DFT results

formula	symmetry	system	theory	remark	calculated band-gap energy [eV]
tetragonal GeScSe	P4/nmm, #129	(100) facet, slab thickness = 9.2 Å	PBEsol	-	0.00
monoclinic ordered PbSnSe0.5Te1.5	C2/m, #12	(100) facet, slab thickness = 21.8 Å	HSE06	-	0.62
SnGe4Te5	Cm	(010) surface, 8.4 Å film	HSE06@PBE	-	0.83
rhombohedral Br3LiSn	R3c, #161	(11-20) facet, slab thickness = 3.6 Å	HSE06	-	4.32
tetragonal CuOSSc	P4/nmm, #129	(100) facet, slab thickness = 14.4 Å	LDA	doubtful: the cells may differ in a second way, such as a distortion that only some of them made, so their differences needn't come from the stated change	1.52
tetragonal Pd3Ta2	I4/mmm, #139	(110) facet, slab thickness = 7.9 Å	HSEsol	-	0.00
B2 LaTl	-	(110) facet, slab thickness = 13.9 Å	LDA	-	0.00
Ni2SiZr	-	(10-10) thin film, roughly 10 angstroms thick, using the ordered phase's crystallographic axes, outermost nickel atoms replaced by ruthenium	N12	-	0.00
tetragonal CaGa2In2	I4/mmm, #139	(100) facet, slab thickness = 9.1 Å	HISS	-	0.00
monoclinic AgBiCl6Cs	C2, #5	(100) facet, slab thickness = 3.6 Å	HSE06	-	0.00
tetragonal SnTe3	P4/mmm, #123	(110) facet, slab thickness = 12.6 Å	HSE06	-	0.00
orthorhombic Ag2In	Pnma, #62	(010) facet, slab thickness = 8.4 Å	r2SCAN+SOC	-	0.00
Pt5Ag	Cmmm	(100) surface, 7.9 Å film	WC	-	0.00
orthorhombic Fe5Ga	Cmmm, #65	-	HSE12	-	0.00
orthorhombic Al2Cu3Zn	Imma, #74	-	HSE06	-	0.00
monoclinic BeCd5S3Te3	Cm, #8	-	r2SCAN	-	1.22
YZr2Zn9	R-3m	-	vdW-DF3-opt1	-	0.00
orthorhombic O5Sr2Zn3	Immm, #71	(010) facet, slab thickness = 8.4 Å	HSE06	-	2.88
Zr3SiN	Cmcm	-	HSE06	-	0.00
hexagonal Al3AuSc2	P63/mmc, #194	-	r2SCAN+SOC	-	0.00
hexagonal AsCuMg	P63mc, #186	-	vdW-DF	doubtful: the gap is so narrow that the bands may be crossed or inverted	0.02
monoclinic GaInS2Se	Cm, #8	(010) facet, slab thickness = 7.6 Å	HSE06	-	2.97
monoclinic Cu2GeHgS3Se	Cm, #8	(010) facet, slab thickness = 3.9 Å	HSE06	-	2.31
rhombohedral SeSn2Te2	R-3m, #166	-	optB86b-vdW	-	0.00
CsAlBiH	P3m1	-	r2SCAN	-	0.94
Y5P4Sb	R-3m	(11-20) surface, 8.0 Å film	HSE06	doubtful	0.31
tetragonal Al2CaRh2	P4/mbm, #127	-	r2SCAN+rVV10	-	0.00
tetragonal AuMgZn2	I-4m2, #119	(100) facet, slab thickness = 6.1 Å	HSEsol+SOC	-	0.00
orthorhombic NiAsS (nickel arsenide sulfide)	Pca21, #29	(010) facet, slab thickness = 16.8 Å	HSE06	-	0.00
monoclinic ordered Zr0.5Ti0.5SeTe	Pm, #6	ultrathin sheet, 2L	HSE06+D3(BJ)	-	0.00
Sr4Mg2Bi3P	Cm	-	DD-r2SCANH	-	1.17
monoclinic Ge4NbW	C2/m, #12	(110) facet, slab thickness = 9.3 Å	PBEsol	-	0.00